Simulation summary

According to DFT (PBEsol), K5As4 (C2/m, No. 12) has a crystal density of 2.90 g cm⁻³, an energy relative to competing phases of -10 meV atom⁻¹ and a density of states at the Fermi level of 0.19 per eV per atom.

At the r²SCAN+rVV10 level, NaSn8Ge22MoTe32 (Cm, No. 8) shows a crystal density of 6.11 g cm⁻³, a cohesive energy per atom of 3.29 eV/atom and a density of states at the Fermi level of 0.03 per eV per atom.

According to r2SCAN meta-GGA, Be2InSi2N5 (C2) has a crystal density of 4.51 g cm⁻³, an energy relative to competing phases of 113 meV atom⁻¹ and a cohesive energy per atom of 5.35 eV/atom.

At the r2SCAN meta-GGA level, Hg3O(AsO4) (P21/c, No. 14) shows a crystal density of 8.76 g cm⁻³, an energy relative to competing phases of -8 meV atom⁻¹ and a cohesive energy per atom of 2.85 eV/atom.